Mo-on-Mo(110) thermal ALD (MoH(C5H5)(CO)3 → NH₃ → H₂), doses: 10 Pa for 2 s then 100 Pa for 10 s then 100 Pa for 10 s, with 5 s purges | a mean-field microkinetic model on rev-vdW-DF2 (worse than guessing on published processes) (remark: this model missed its lab check; the model has no sink for the precursor's carbon, so any that stays limits growth; no growth of Mo, with solid MoC favoured; that may be false, as this functional puts deposition too far uphill; not yet steady) | net Mo gain per ALD cycle at a substrate temperature of 400 °C: 0.086 atoms/nm²